Calculated properties

According to rev-vdW-DF2, the band of the antisymmetric deformation of SiH3 bonded to Ge (2 modes per cell) at the reacting site after the step SiH4(g) → SiH3* + H* (at the two atoms of one dimer (bare Ge and bare Ge)) on otherwise H-terminated Si(001)-2×1 (simulation cell of 2.4 nm²) (remark: the product may have lower forms) has a harmonic wavenumber (intensity-weighted mean) of 906 cm-1. According to rev-vdW-DF2, the band of the O-H stretch of OH bonded to Si (one mode per cell) at the reacting site before the step O-H* + SiMe3(NMe2) → O-SiMe3* + HNMe2 on dehydrated amorphous SiO2 with strained, exposed Si and a free OH density of 1.4 nm⁻² (simulation cell of 1.5 nm²) (remark: such values missed their lab check in r2SCAN+rVV10; one small patch, and a learned potential made the glass) has a harmonic wavenumber of 3715 cm-1.